First-principles data

HSE06-D3//r2SCAN+rVV10 run on AlMe2Cl adsorbed on GaN(0001), with NH2 on three in four of the top Ga atoms and NH3 on the rest, coverage 0.95 per nm², intact (remark: not checked against measurements; the slab has an unscreened polarization field) finished: adsorption energy referenced to ½ [Me2AlCl]2 = -0.75 eV
ωB97M-V//r2SCAN+rVV10 run on AlMe2Cl adsorbed on GaAs(110), with one OH on each top Ga and one H on each top As, coverage 0.74 per nm², intact (remark: not checked against measurements; the surface is metastable, as it has a lower form; at best metastable, as a reacted form is lower in r2SCAN+rVV10) finished: adsorption energy referenced to ½ [Me2AlCl]2 = -1.24 eV
r2SCAN+rVV10 run on AlMe2Cl adsorbed on α-cristobalite SiO2(101) with 4.9 single silanols per nm², coverage 0.61 per nm², intact (remark: this method missed its lab check) finished: adsorption energy referenced to ½ [Me2AlCl]2 = -0.73 eV
HSE06-D3(BJ)//r2SCAN+rVV10 run on clean germanium (001) surface with a 2×1 reconstruction, reaction GaCH3(g) → GaCH3* (adsorption of a growth species), 2.56 nm² cell (remark: not checked against measurements) finished: adsorption energy Ead (more negative means stronger binding) = -2.16 eV